Simulation summary

When ZrCuGeSi in P4/nmm is calculated with a learned potential, harmonic, on a structure that the potential relaxed and DFT didn't, the lowest optical phonon at Γ (negative if imaginary) by a learned potential is 105 cm⁻¹, the highest phonon at Γ without the LO shift by a learned potential is 351 cm⁻¹, the lowest phonon among the waves that double the cell (negative if imaginary) by a learned potential is 69 cm⁻¹, the most imaginary phonon (negative, or 0 if there is none) by a learned potential is 0 cm⁻¹, the top of the phonon spectrum by a learned potential is 369 cm⁻¹ and the mean phonon frequency by a learned potential is 202 cm⁻¹.